Simulation summary

Pt2GeSi (#26), neutral platinum monovacancy (site 1 of 4), 32-atom supercell, referenced to the pure elements by PET-OMAD-S (machine-learned potential) => E_form 1.52 eV
(010) Sr2AlGeAs surface (#11), 12.8 Å thick by DFT (PBEsol) => surface formation energy 0.78 J/m2
(100) Nb2Co2In surface (#127), 10.5 Å thick by r2SCAN+rVV10 => DOS within ~0.2 eV of E_F 0.829 states/eV per atom
(11-20) Ga5P2Sb3 surface (#160), 8.3 Å thick by DFT (PBEsol) => IP 4.79 eV
(010) Zr2TiC2 surface (#12), 9.3 Å thick by HSE06 hybrid DFT => calculated E_g 0.00 eV
(11-20) ZrNbAlC surface (#187), 7.9 Å thick by DFT (PBEsol) => DOS within ~0.2 eV of E_F 0.567 states/eV per atom
K2NaCoN6O12 (Fm-3), neutral Co-on-N antisite, 44-atom cell by PBEsol+SOC => total spin magnetic moment of the cell 1.998 μ_B, maximum site-projected spin moment 1.335 μ_B, largest single-atom μ_orb (magnitude) 0.006 μ_B
(110) Bi2Pd surface (#225), 14.3 Å thick by DFT (PBEsol) => WF 4.30 eV